Computed values

compound; space group; case; functional; remark; result
α-cristobalite SiO2(101) with 4.9 single silanols per nm²; -; "C atom (in C12H34N4Zr; bonded to 3 H and N; C-N 1.46 Å; one of 3 alike) of reacted Zr(NEtMe)4 (turned into C12H34N4Zr (with H2 from the slab, on O)), coverage 0.61 per nm²"; HSE06 ΔSCF on r2SCAN+rVV10 geometries; "not checked against measurements; other products may be lower"; core-level C 1s binding-energy shift (relative to C bonded to 3 H and N in gaseous Zr(NEtMe)4, a mean over 4 such atoms) 0.30 eV
an extra Ni atom in amorphous SiBCN with 8% H; -; charge +1, Fermi level at mid-gap, mean over cells' lowest sites; r2SCAN+rVV10 on r2SCAN geometries; "not checked against measurements; the glass is a bond-switching model; the guest binds to a flaw of the glass in some cells; charge or spin leaves the guest in some cells; the glass settled further in some cells"; "solution energy (against bulk Ni) 0.63 eV; solution energy (against a free Ni atom) -4.22 eV"
Ru(0001) with hcp-site O at one-quarter-monolayer coverage in a (2×2) arrangement; -; gain peak (mostly the antisymmetric deformation of CH3 bonded to C) in the infrared difference spectrum (after less before, reacting groups only, field normal to the surface, 20 cm-1 line width) of the step Pt(MeCp)Me3 → Pt(MeCp)Me2* + Me*, supercell cross-section 1.0 nm²; r2SCAN+rVV10; "not checked against measurements; the product may have lower forms"; infrared intensity gained (per cell, as that of one line of the same height) 9.1 km/mol
H2O* dissociation into OH* + H* on the Ir(111) surface at an acac coverage of 3.1 nm⁻²; -; 1.61 nm² cell, acac: acetylacetonate; RPBE//rev-vdW-DF2; "the layer has a lower arrangement that the search missed; the barrier may be too high, as the path starts above the reactants' lowest state; counts from the reactant's rearranged layer; the top may be too high, as its layer is in a higher form than the reactant's; the search may have missed a lower arrangement of the layer; the clean surface's cell may differ in width; the top lies below the separated reactants or products"; energy of the transition state less that on the clean surface, both relative to the gas -0.14 eV
the transition state of the gas-phase ligand exchange SiBr4 + Al(N(CH3)2)3 → SiBr3N(CH3)2 + Al(N(CH3)2)2Br; -; singlet path; ωB97X-D3(BJ); -; "Si-Br distance (breaking bond) 2.23 Å; Si-Br Mayer bond order (breaking bond) 1.06; Al-N distance (breaking bond) 1.84 Å; Al-N Mayer bond order (breaking bond) 0.89; Si-N distance (forming bond) 2.89 Å; Si-N Mayer bond order (forming bond) 0.15"
gaseous SbCl2(NiPr2); -; name: dichloro(diisopropylamido)antimony; ωB97M-V//ωB97X-D3(BJ); -; "Sb 5p share of the extra electron's orbital in the relaxed anion 77 %; Cl 3p share of the extra electron's orbital in the relaxed anion 11 %; N 2p share of the extra electron's orbital in the relaxed anion 6 %; root-mean-square radius of the extra electron's orbital in the relaxed anion 2.0 Å"
W on Si's site near the interface of pseudomorphic Si0.75Ge0.25 on Si(001); -; 2.0 Å into the Si from interface 1, at a site bonded to 4 Si; HISS; one site in one model; transition level above valence band of Si0.75Ge0.25 (0/-1) 1.11 eV
baddeleyite (O2Zr); -; nitrogen–fluorine defect pair (N_O–F_i), q = -1, S = 1/2, 3-fold coordinated O site with a mean Zr–O distance of 2.09 Å, approximate C1 symmetry; PBEsol on HSE06 geometries; this charge is never the stable one; "net spin on all the F atoms 0.10 electrons; net spin on all the N atoms 0.72 electrons; net spin on all the O atoms 0.17 electrons; net spin on all the Zr atoms 0.02 electrons"
β-N4Si3; P63/m; palladium-for-silicon substitution (Pd_Si), charge 0, spin 1, about C1 symmetry, nucleus: Si with 4 N at 1.69 to 1.74 Å, 3.1 Å from the atom with the most spin; r2SCAN on HSE06 geometries; "the ground state is unsure; the isotropic part lacks core polarization"; "isotropic ²⁹Si hyperfine coupling a -3.27 MHz; axial ²⁹Si hyperfine coupling b (A∥ = a + 2b) -0.73 MHz"
shorted capacitor of wurtzite Al0.67Sc0.33N (0001) on Ti-ended TiN(111) and under W(110); -; 8 cation planes thick, ordered alloy with zigzag chains of the rarer cation, rock-salt TiN and bcc W strained to fit the film, abrupt single-domain model; r2SCAN+rVV10; "not checked against measurements; the bottom electrode is strained by up to 5.6%; such voltages were far off in lab checks, mostly with the wrong sign"; built-in voltage (top electron barrier minus bottom, at zero displacement field) 0.02 V
α-Al2O3; -; silicon–zinc defect pair (Si_Al–Zn_Al), net charge 0 e; DFT (r2SCAN); such values missed their lab check, which had only other elements; "initial-state Al 2p binding-energy shift from the perfect crystal (mean over 2 atoms 2.8 Å from the defect's centre) 0.01 eV; initial-state Al 2p binding-energy shift from the perfect crystal (mean over 3 atoms 3.0 Å from the defect's centre) -0.03 eV"
amorphous In-Zn oxide (In:Zn = 2:1); -; "In atom (neighbours O at 2.10, 2.11, 2.21, 2.25 and 2.35 Å; nearest metal Zn at 3.09 Å; 2.03 Å from the defect) at an O vacancy with one H 3.6 Å away (charge 0; as H on metal; the missing O was bonded to 3 In; the metals nearest to the vacant site are In at 2.0 Å, In at 2.0 Å, In at 2.7 Å, In at 3.4 Å and In at 3.5 Å)"; DFT (r2SCAN); "not checked against measurements; a learned potential made the glass; it may ionize in a larger cell; this method's Ga and In couplings were 30 to 70% too small in two measured radicals; the isotropic part lacks core polarization; this form is never the stable one in HSE06"; "isotropic ¹¹⁵In hyperfine coupling 708 MHz; principal ¹¹⁵In hyperfine value (smallest in size) 678 MHz; principal ¹¹⁵In hyperfine value (middle in size) 682 MHz; principal ¹¹⁵In hyperfine value (largest in size) 762 MHz"